Calculations on the reaction H2Se(g) → SeH* + H* (dissociative adsorption; SeH goes to the Ga atom and H to the Sb atom) at two bonded surface atoms (bare Ga and bare Sb) on bare GaSb(110) (1.58 nm² cell) with r2SCAN+rVV10 yield a Bader partial charge of the reacting antimony atom at the transition state of -0.23 e, a Bader partial charge of the reacting gallium atom at the transition state of 0.48 e, a Bader partial charge of the reacting selenium atom at the transition state of -0.20 e and a Bader partial charge of the reacting hydrogen atom at the transition state of -0.05 e.